When tantalum atom replacing nickel at the Σ3 [1$\bar{1}$0](112) symmetric tilt grain boundary in NiAl of CsCl type (substitutional at the most compressed Ni site, one solute per 0.80 nm²) is calculated with r2SCAN (remark: not checked against measurements), the E$_{seg}$ vs. substitutional solute in bulk NiAl (E$_{seg}$ < 0: segregation favored) is 0.05 eV.